When K2AlF5 (potassium aluminum fluoride) [P4/mmm] is calculated with DFT (r2SCAN), the clamped-ion permittivity ε_∞ computed with the r2SCAN functional is 1.81. When SrSO4 [Cmcm] is calculated with HSE06 with spin-orbit coupling where it matters, over all directions, the CBM effective mass is 0.51 m0. We ran r2SCAN+U on ordered Sr0.25Ca0.75Mn2O4 [Pm] and found that its density is 4.79 g/cm³ and its energy above the lowest-energy combination of other phases is 6 meV atom⁻¹. We ran r2SCAN+rVV10 on ordered Mg0.2Hg0.8Se0.1S0.9 [P1] and found that its bulk modulus B_0 is 27 GPa.